Crystal	Space group	Theory	Average volume of scandium atoms by Bader partitioning [Å3]	Average volume of copper atoms by Bader partitioning [Å3]	Average volume of gold atoms by Bader partitioning [Å3]
Au2Cu3Sc4	C2/m	DFT (r2SCAN)	11.4	18.7	27.9